DFT results

DD-PBE0 on HSE06 geometries gives a Si–Si defect pair (Si(Hf)–Si(Hf)) in zircon-type hafnium silicate (charge state +3, total spin 3/2, approximate point group C1) a total spin population on the Hf atoms of -0.03 electrons, a total spin population on the O atoms of 3.05 electrons and a total spin population on the Si atoms of -0.02 electrons. PBEsol on HSE06 geometries gives a Lu–Si defect pair (Lu(Hf)–Si(Hf)) in monoclinic hafnia [P2₁/c, monoclinic] (charge state 0, total spin 1/2, approximate point group C1) (remark: a lower, rearranged state exists) a total spin population on the Hf atoms of -0.01 electrons, a total spin population on the Lu atoms of 0.01 electrons, a total spin population on the O atoms of 1.01 electrons and a total spin population on the Si atoms of 0.00 electrons. r2SCAN on HSE06 geometries predicts that Hf on La's site next to interstitial O in hexagonal La2O3 [P-3m1] (charge 0, spin 1/2, about Cs symmetry) (remark: this charge is never the stable one) has a total spin population on the Hf atoms of 0.00 electrons, a total spin population on the La atoms of 0.00 electrons and a total spin population on the O atoms of 1.00 electrons. HSE06 predicts that a Hf–Sn defect pair (Hf(Si)–Sn(Si)) in quartz (silica) [P3₂21, trigonal] (charge state +1, total spin 1/2, approximate point group C1) has a total spin population on the Hf atoms of -0.01 electrons, a total spin population on the O atoms of 1.02 electrons, a total spin population on the Si atoms of 0.00 electrons and a total spin population on the Sn atoms of -0.01 electrons.